PBE gives the (010) BaN₂ surface in C2/c, #15 (4.4 Å film) a computed E_gap of 0.0 eV.